First-principles data

Q: What does HSE06 give for an arsenic-on-oxygen substitution (As_O) in bixbyite diindium trioxide in Ia-3 (net spin moment: 0 μB for charge +3, 1 μB for charge +2, metastable defect configuration for charge +3) (remark: it has rearranged away from the named sites; one charge is never the lowest (negative U))?
A: The (3+/2+) level relative to the valence band maximum is 2.14 eV and the (3+/2+) level's depth below the conduction band minimum is 0.46 eV.